DFT results

Crystal & Symmetry & Case & Functional & Remark & Result \\
\hline
Mo4S6SeTe & Pm & at 8 GPa & GFN1-xTB (tight binding) & - & hole mass (harmonic mean over directions) 0.889 m_e \\
GeScSb₃S₇ & P3m1, no. 156 & - & rVV10 & - & lattice constant a 3.907 Å; lattice constant c 21.56 Å; density 4.121 g/cm³; mean distance to the nearest neighbour 2.683 Å; shortest distance from S to its first shell of neighbours 2.534 Å; longest distance from S to its first shell of neighbours 2.981 Å \\
WMoSe4 & - & sheet & revPBE & doubtful & electron effective mass 0.50 m_e \\
RhNiAl₂ & P4/mmm, no. 123 & - & DFT (r2SCAN) & - & volume 12.5 Å³/atom \\